First-principles data

ScNaSnS4 (scandium sodium tin sulfide) (Imma, orthorhombic) by DFT (PBEsol) → heat of formation -1.14 eV per atom
VNi2Ge (vanadium nickel germanide) (P21/m, monoclinic) by DFT (PBEsol) → heat of formation -0.29 eV per atom
Ti5NbC3 (titanium niobium carbide) (P31m, trigonal) by SCAN+rVV10 → heat of formation -0.72 eV per atom
Au2CdPbS3Te (Cm, monoclinic) by DFT (PBEsol) (remark: doubtful: the cell's symmetry or starting geometry may have kept it from a lower structure) → heat of formation -0.11 eV per atom